Computed values

[rev-vdW-DF2] SnS₂ [P6₃/mmc]: density of states within about 0.2 eV of the Fermi level = 0.243 states/eV per atom
[HSE06] Ge₂Pb₃ZnO₆ [P4mm]: electron effective mass = 0.46 m_e
[MACE-MPA-0 (machine-learned potential)] Ga₇NP₆ [R3m]: bulk modulus = 80 GPa
[LDA] SnGeO₃ [R3̄], under uniaxial strain of -1% in the [112̄0] direction: calculated band gap = 2.0 eV
[PBE0-1/3] Ti₂RuNiBi₂ [I4̄2d], under biaxial strain of +1.6% in the (001) plane, other dimensions fixed: calculated band gap = 1.6 eV
[PET-OMAD-S (machine-learned potential)] InGa4Al2Sb7 [R3m], -1.5% biaxial strain in the (0001) plane: energy relative to the unstrained cell = 4.241 meV/atom, mean in-plane stress, positive in tension = -1.567 GPa
[mBJ] RbCuMnTe₂ [I4̄m2], under uniaxial strain of +1.2% in the [001] direction: largest spin moment on one atom = 4.158 μB
[HSE06+D3] CO₂ [Pbcn], under biaxial strain of -2.25% in the (100) plane: calculated band gap = 8.4 eV